Computed values

At the r²SCAN level, FeNiGe in F-43m shows a shear modulus of 61 GPa and a Young's modulus of elasticity of 161 GPa. At the r²SCAN+U level, monoclinic CaV7O8 in #12 shows a shear modulus of 94 GPa and a Young's modulus of elasticity of 240 GPa. At the r²SCAN+rVV10 level, tetragonal Hf6Ge7Se7 in #129 shows a degree of flatness of the equilibrium particle shape of 3.05, a Wulff area fraction of the main facet family of 60 %, an area-averaged γ of the equilibrium crystal shape (ECS) of 0.73 J m⁻², a ΔE_f (5 nm particle) of -0.836 eV atom⁻¹ and an equilibrium morphology sphericity of 0.75. At the r²SCAN+rVV10 level, rhombohedral NaLu2CuSe4 in #160 shows a cell volume per atom of 23.1 Å3/atom. According to r²SCAN, monoclinic Sr3Mg4ON4 in #10 has a cell volume per atom of 14.8 Å3/atom. According to r²SCAN, Zn3Si7P6 in I-43m has a bulk modulus K of 93 GPa. At the r²SCAN level, the (152) surface of Sc2Hf3Ir3Cu2Sn2Sb3 in Imm2 (remark: may be polar) shows a surface energy of 1.71 J m⁻². At the r²SCAN+rVV10 level, triclinic PbHg30Be8TcSe40 in #1 shows a theoretical electronic band gap of 0.00 eV. According to r²SCAN, orthorhombic Cu3Si in #59 has a magnetization M of 0.00 μ_B/atom. According to HSE06, trigonal ordered Hg0.8Cd0.2Te in #156 (remark: without spin-orbit coupling) has a theoretical electronic band gap of 0.18 eV. As measured, Hg0.8Cd0.2Te (alloy, F-43m) has a band gap of 0.16 eV (298 K, optical absorption). At the r²SCAN level, tetragonal Ag2BeGeSe4 in #82 shows an enthalpy of formation of -0.41 eV atom⁻¹. At the r²SCAN level, rhombohedral Li2MgHf2N4 in #166 shows a shear modulus of 134 GPa and a Young's modulus of elasticity of 316 GPa. At the PBEsol level, a (2 1 3)-oriented tetragonal ZrRh2Bi surface in #139 shows a work function Φ of 4.22 eV. At the r²SCAN level, trigonal Sc3Zr6Hg4B16 in #156 shows a crystal elongation from the Wulff construction of 1, a degree of flatness of the equilibrium particle shape of 6.8, a Wulff area fraction of the main facet family of 76 % and an area-averaged γ of the equilibrium crystal shape (ECS) of 0.83 J m⁻². At the r²SCAN+rVV10 level, SiBCP in Pmm2 shows a density of 3.09 g cm⁻³, an energy relative to competing phases of 50 meV per atom and a cohesive energy per atom of 5.95 eV atom⁻¹. At the r²SCAN level, orthorhombic VRu3Ir2 in #63 shows a bulk modulus K of 335 GPa.